Computed values

Task: estimate the transition-state theory on HSE06-D3(BJ)//r2SCAN+rVV10 result for the reaction Ru(C6H6)(chd) → Ru(C6H6)* + chd (Ru(C6H6)(chd) = (benzene)(1,3-cyclohexadiene)ruthenium) at a full inhibitor layer of bis(dimethylamino)dimethylsilane (bound by SiMe2(NMe2)2 + H* → SiC4H12N* + C2H7N; 2.1 per nm²), less one molecule per cell, on a-SiO2 slab with 4.1 surface OH per nm² (1.45 nm² supercell, gas pressure 10 Pa) (remark: not checked against measurements; from a constrained structure, not a true saddle; one patch of a glass that a learned potential made; the constraint may raise the top; the reference layer relaxed to a lower form; the slab has a lower form; the true top may be higher; with estimated vibrations).
Answer: log10 of the forward rate constant from the adsorbed state (s⁻¹) at 250 °C -22.0